Calculated properties

According to rMS-RPBEl, a freestanding sheet of tetragonal SeTa₂ (P4/nmm, #129) (1-layer slab) has a density of states N(E) averaged over approximately E_F ± 0.2 eV of 0.700 states/eV per atom.
At the r2SCAN+SOC level, tetragonal Cu₂ScY (P4/mmm, #123) shows a density of states N(E) averaged over approximately E_F ± 0.2 eV of 0.583 states/eV per atom and an average Fermi velocity of 4.850 10⁵ m/s.
At the v2-sregTM level, orthorhombic HfNZr₂ (010) (Immm, #71) (4.4 Å thick film) shows a density of states N(E) averaged over approximately E_F ± 0.2 eV of 0.625 states/eV per atom.
At the LDA level, tetragonal IrY₅Zn₄ (110) (P4/mmm, #123) (7.4 Å thick film) shows a density of states N(E) averaged over approximately E_F ± 0.2 eV of 0.880 states/eV per atom.
According to HSE06, tetragonal As₂SeSiY₄ (100) (I-4m2, #119) (14.3 Å thick film) has a density of states N(E) averaged over approximately E_F ± 0.2 eV of 0.085 states/eV per atom.
At the PBEsol level, rhombohedral Ir₂PdSn₄ (10-11) (R-3m, #166) (7.2 Å thick film) shows a density of states N(E) averaged over approximately E_F ± 0.2 eV of 0.516 states/eV per atom.
At the r2SCAN+SOC level, monoclinic BiNbZr₃ (001) (C2/m, #12) (11.0 Å thick film) shows a density of states N(E) averaged over approximately E_F ± 0.2 eV of 1.306 states/eV per atom.
According to r2SCAN, rhombohedral Ge₄Pd₃ (R-3m, #166) has a density of states N(E) averaged over approximately E_F ± 0.2 eV of 0.371 states/eV per atom.
According to r2SCAN, tetragonal NiRh₄ (100) (I4/m, #87) (8.8 Å thick film) has a density of states N(E) averaged over approximately E_F ± 0.2 eV of 1.652 states/eV per atom.
According to rev-vdW-DF2, hexagonal AsBaPd (11-20) (P-6m2, #187) (8.6 Å thick film) has a density of states N(E) averaged over approximately E_F ± 0.2 eV of 0.827 states/eV per atom.
According to r2SCAN, orthorhombic Au₄GaHf (100) (Cmmm, #65) (7.3 Å thick film) has a density of states N(E) averaged over approximately E_F ± 0.2 eV of 0.439 states/eV per atom.
At the r2SCAN level, the (110) surface of Pd4Cu5 (I4/mmm) (11.3 Å film) shows a density of states N(E) averaged over approximately E_F ± 0.2 eV of 0.533 states/eV per atom.